formula & symmetry & case & method & result \\
\hline
α-SnSe & Pnma & +2.25% uniaxial strain along [010] & rev-vdW-DF2 & largest Se–ligand distance in the first coordination shell 2.854 Å; mean lateral strain ε$_{lat}$ -0.860 % \\
BiSbSeTe2 & Cm & +3% biaxial strain in the (001) plane & PBE+D3(BJ) & largest Se–ligand distance in the first coordination shell 3.129 Å; strain perpendicular to the (001) plane -2.342 % \\
HfSSe & Pm, monoclinic & ε$_{biax}$ = -1% in the (001) plane & PBE+D3(BJ) & largest Se–ligand distance in the first coordination shell 2.666 Å; strain perpendicular to the (001) plane 0.383 % \\
WMoSe$_2$Te$_2$ & P2$_1$/m, monoclinic & uniaxial [100] strain of +1.5% & PBE+D3(BJ) & largest Se–ligand distance in the first coordination shell 2.553 Å; mean lateral strain ε$_{lat}$ -0.532 % \\